DFT results

At the hybrid DFT (HSE06) level, Li2SnI6 [P-31c] shows a calculated band gap of 1.40 eV.

At the r2SCAN+rVV10 level, BaHo2O4 [Pnma] shows a shear modulus of 68 GPa and a Young's modulus of 174 GPa.